HSE run on intermetallic Hf2Au3(1 1 0) slab (I4/mmm), slab thickness = 4.9 Å finished: N(E) within ~0.2 eV of EF = 0.532 states/eV per atom
r²SCAN run on titanium(III) sulfide (Ti2S3) (R-3), Cl incorporated on the S sublattice, 1 in every 18 substituted finished: a = 5.961 Å, lattice constant c = 17.33 Å, mean dopant–neighbour distance over the 4 closest atoms = 2.619 Å, change in average atomic volume = 0.492 %
BEEF-vdW run on calcium palladium indium antimonide Ca2Pd4InSb3 (P-4m2), neutral antisite In on the Pd sublattice (site 3 of 3), 30-site supercell finished: N(E) within ~0.4 eV of EF = 0.458 states/eV per atom
r²SCAN run on intermetallic RhGa4Al (I4/mcm) finished: N(E) within ~0.4 eV of EF = 0.343 states/eV per atom, G_VRH = 30.03 GPa, Young's modulus (Voigt–Reuss–Hill average) = 82.12 GPa, elastic stiffness coefficient c11 = 152.7 GPa, elastic stiffness coefficient c12 = 53.93 GPa, elastic stiffness coefficient c13 = 82.03 GPa
SOGGA run on magnesium yttrium nitride MgY3N, thin film exposing the (10-10) face, ~8 Å thick ({211} of the parent cubic lattice), outermost Y replaced by Sc finished: workfunction = 3.06 eV
EV93 run on lanthanum nickel oxide La2Ni2O5 (C2/c), In incorporated on the Ni sublattice (6-fold site), 1 in every 8 substituted finished: calculated energy gap between occupied and unoccupied states = 0.000 eV
AM05 run on calcium gold copper germanide CaAuCuGe2 (I-4m2), neutral vacancy on the Cu sublattice, 25-site supercell finished: N(E) within ~0.4 eV of EF = 0.353 states/eV per atom
optB88-vdW run on CSeTa2Te (P3m1) finished: calculated band gap Eg = 0.00 eV
r²SCAN run on β-Cr2N (P-31m), B substituting for N (site 1 of 2), 16.7% B finished: N(E) within ~0.4 eV of EF = 1.053 states/eV per atom
GAM run on AlPSSi, neutral vacancy on the Si sublattice in a sheet, 48-site supercell (remark: doubtful) finished: ionization potential (IP) = 5.77 eV
PET-OMAD-S (machine-learned potential) run on P2Sb2ScZr3 (Cm) finished: atomic volume = 20.7 Å³/atom
HSE03 run on magnesium hafnium nitride MgHfN2 (R-3m) finished: calculated Eg^dir = 3.264 eV
OFR2 run on tantalum titanium tin selenide TaTi2SnSe8 (P3m1) finished: N(E) within ~0.4 eV of EF = 0.355 states/eV per atom
PBEsol+SOC run on uranium manganese phosphide UMn4P2 (P42/mnm) finished: N(E) within ~0.4 eV of EF = 1.488 states/eV per atom
r2SCAN+SOC run on intermetallic Nb12MoAl3 (Pmmm) finished: N(E) within ~0.4 eV of EF = 0.947 states/eV per atom
r²SCAN run on intermetallic TiPt7 (I4/mmm) finished: a = 3.928 Å, lattice constant c = 15.74 Å, D_calc = 19.33 g/cm3, mean distance to the closest neighbouring atom = 2.740 Å, shortest nearest-neighbor distance = 2.727 Å
r2SCAN+rVV10 run on aluminum sulfide (Al2S3) (I41md), Sb incorporated on the S sublattice (3-fold site), 1 in every 24 substituted finished: net μ_spin per cell = 1 μ_B, largest on-site spin moment = 0.312 μ_B
TM run on AsFe4O11P (P1) (remark: not the ground state) finished: largest on-site spin moment = 4.066 μ_B
SCAN run on intermetallic Y3IrCu2Al3 (P-62m) finished: N(E) within ~0.4 eV of EF = 0.797 states/eV per atom
GGA-PBEsol run on BiCa6N2Sb3Sc2 (C2) finished: formation enthalpy = -1.21 eV atom⁻¹
HSE run on zinc chromium tin oxide ZnCr2SnO6 (R3), N incorporated on the O sublattice (site 2 of 2), 1 in every 24 substituted finished: calculated energy gap between occupied and unoccupied states = 1.744 eV, net μ_spin per cell = 23 μ_B, largest on-site spin moment = 2.893 μ_B
HSE run on Sn5PbSiO8 (P-4m2), middle pair finished: minimum Pb–Pb separation = 4.993 Å
GGA-PBEsol run on intermetallic ZrCo2Ni4 (I4/mmm) finished: N(E) within ~0.2 eV of EF = 1.112 states/eV per atom, spin polarization P close to the Fermi level = -42.34 %, G_VRH = 78.67 GPa, Young's modulus (Voigt–Reuss–Hill average) = 209.5 GPa, elastic stiffness coefficient c11 = 285.2 GPa, elastic stiffness coefficient c12 = 191.6 GPa
r²SCAN run on WO3 (P4/nmm), Hf substituting for W, 25% Hf (remark: doubtful) finished: change in average atomic volume = 5.059 %
r2SCAN+D3(BJ)-ATM run on hafnium platinum selenide HfPt4Se10 (P-3m1), neutral H interstitial, 45-atom supercell, elemental reference states (remark: doubtful: it includes the strain energy of another functional's geometry) finished: energy of formation = 0.98 eV
GGA-PBEsol run on intermetallic LaTa2Fe3(1 1 0) slab (P4/mmm), slab thickness = 4.3 Å finished: N(E) within ~0.2 eV of EF = 1.109 states/eV per atom, spin polarization P close to the Fermi level = -29.29 %, largest on-site spin moment = 1.593 μ_B
SevenNet-l3i5 (machine-learned potential) run on AsBr6CdTl (P312) finished: lowest ω_opt(Γ) (< 0 if imaginary) = 21.46 1/cm
rev-vdW-DF2 run on Br6GePbSn (P312) finished: incompressibility = 16 GPa
HSE run on potassium thallium chloride KTlCl2 (P4/mmm), Rb incorporated on the K sublattice, 1 in every 8 substituted (remark: doubtful: it includes the strain energy of another functional's geometry) finished: ΔE_sub = -0.02 eV
rMS-RPBEl run on CoPdNi2 (I-4m2), (100) surface, 8.9 Å film finished: workfunction = 4.62 eV
HSEsol run on Ag2GeS3(0 1 0) slab (Cc), slab thickness = 18.1 Å finished: CBM depth below vacuum = 4.62 eV
GGA-PBEsol run on YCu2Si2, (100) film, about 8 Å thick finished: N(E) within ~0.2 eV of EF = 0.444 states/eV per atom